Within HSE06, a neutral Sn-on-Cu antisite defect (SnCu) (site 2 of 6) in NiCu$_{11}$Sn$_4$ (space group Pmm2) (32-atom cell, from the pure elements) (remark: doubtful: it includes the strain energy of another functional's geometry) is found to have an E$_f$ of 1.36 eV. A neutral Mg-on-Sc antisite defect (MgSc) in MgScAu$_2$ (space group P6$_3$/mmc) (32-atom cell, from the pure elements) was studied in r²SCAN+SOC (remark: doubtful: it includes the strain energy of another functional's geometry), where its E$_f$ equals 0.98 eV. Within PBEsol, the neutral P vacancy (VP) (site 1 of 8) in Ga$_7$AlP$_8$ (space group Cm) (32-atom cell, from the pure elements) is found to have an E$_f$ of 2.42 eV. Within r2SCAN, a neutral Al vacancy (site 2 of 4) in Rh2Ni5Al7 (space group P2/m) (28-atom cell, from the pure elements) is found to have an E$_f$ of 2.74 eV. The neutral Cu vacancy (VCu) in TiCu$_2$Ge (space group P4/mmm) (32-atom cell, from the pure elements) was studied in PBEsol, where its E$_f$ equals 1.12 eV. A neutral S-on-Sn antisite defect (SSn) in Cu$_2$ZnSnS$_4$ (copper zinc tin sulfide) (space group P$\bar{4}$2c) (32-atom cell, from the pure elements) was studied in SevenNet-l3i5 (machine-learned potential), where its E$_f$ equals 2.65 eV. A neutral Au-on-Ti antisite defect (AuTi) (8-fold site) in Ti$_2$Pd$_2$Au$_2$InAl (space group P$\bar{4}$m2) (32-atom cell, from the pure elements) was studied in r²SCAN+SOC, where its E$_f$ equals 1.50 eV. Within HSE06+D3(BJ), the neutral Te vacancy (VTe) in ScTeI (space group P3m1) (27-atom cell, from the pure elements) (remark: doubtful: it includes the strain energy of another functional's geometry) is found to have an E$_f$ of 4.29 eV. Within r²SCAN-L, the neutral Si vacancy (VSi) (5-fold site) in Ca$_2$ScPt$_4$Si$_3$ (space group C222) (30-atom cell, from the pure elements) (remark: doubtful: it includes the strain energy of another functional's geometry) is found to have an E$_f$ of 1.58 eV. Within LDA, the neutral Sn vacancy (VSn) in AgCuNiSn (space group P2$_1$/m) (32-atom cell, from the pure elements) (remark: doubtful: it includes the strain energy of another functional's geometry) is found to have an E$_f$ of 1.51 eV. Within r²SCAN+D3(BJ), the neutral N vacancy (VN) (site 2 of 6) in Sc$_3$In$_2$AlN$_6$ (space group Pm) (48-atom cell, from the pure elements) is found to have an E$_f$ of 3.48 eV. Within r²SCAN+D4, a neutral N vacancy (site 4 of 8) in In2Ga3Al3N8 (space group Cm) (32-atom cell, from the pure elements) is found to have an E$_f$ of 6.12 eV. Within PBEsol, a neutral Te-on-Cd antisite defect (TeCd) (next to 1 S and 3 Te) in Cd$_2$Zn$_2$STe$_3$ (space group Pm) (32-atom cell, from the pure elements) is found to have an E$_f$ of 2.56 eV. Within MACE-MPA-0 (machine-learned potential), the neutral Fe vacancy (VFe) in BaFeRhAs$_2$ (space group I$\bar{4}$m2) (25-atom cell, from the pure elements) is found to have an E$_f$ of 0.52 eV. A neutral Cd interstitial in CdZn4S5 (space group Cm) (30-atom cell, from the pure elements) was studied in r²SCAN+D4, where its E$_f$ equals 3.98 eV. Within r2SCAN, a neutral N interstitial defect (N$_{i}$) in LaPd$_4$P$_2$ (space group P4$_2$/mnm) (28-atom cell, from the pure elements) is found to have an E$_f$ of 0.30 eV. A neutral Fe-on-Al antisite defect (FeAl) (8-fold site) in Fe$_2$AlSi (space group Pm$\bar{3}$m) (32-atom cell, from the pure elements) was studied in TM (remark: doubtful: it includes the strain energy of another functional's geometry), where its E$_f$ equals 0.43 eV. Within r2SCAN, a neutral Co-on-Sb antisite defect (CoSb) (next to 2 Co) in Co$_3$AuSb$_{12}$ (space group R$\bar{3}$) (32-atom cell, from the pure elements) is found to have an E$_f$ of 1.74 eV. A neutral Sn-on-Se antisite defect (SnSe) (site 2 of 2) in Sn$_5$GeSe$_6$ (space group C2/m) (36-atom cell, from the pure elements) was studied in HSE06 (remark: doubtful: it includes the strain energy of another functional's geometry), where its E$_f$ equals 1.53 eV. The neutral As vacancy (VAs) (next to 4 In) in In$_4$GaB$_2$As$_7$ (space group Imm2) (28-atom cell, from the pure elements) was studied in PET-MAD-S 1.6+D3(BJ) (machine-learned potential), where its E$_f$ equals 1.67 eV. Within HSE06, neutral interstitial P (P$_{i}$) in In$_3$N$_2$P (space group Cc) (36-atom cell, from the pure elements) (remark: doubtful: it includes the strain energy of another functional's geometry) is found to have an E$_f$ of 2.98 eV. A neutral Al-on-La antisite defect (AlLa) in LaIr$_2$Al$_3$ (space group Cmcm) (24-atom cell, from the pure elements) was studied in HSE06 (remark: doubtful: it includes the strain energy of another functional's geometry), where its E$_f$ equals 2.92 eV. Within LDA, a neutral N interstitial defect (N$_{i}$) in Mo$_4$Pt$_3$Ag (space group Cmm2) (32-atom cell, from the pure elements) (remark: doubtful: it includes the strain energy of another functional's geometry) is found to have an E$_f$ of -1.14 eV. Within SevenNet-l3i5 (machine-learned potential), the neutral Al vacancy (VAl) (next to 9 Al and 3 Cu) in CoCuAl$_3$ (space group R3m) (35-atom cell, from the pure elements) is found to have an E$_f$ of 0.62 eV.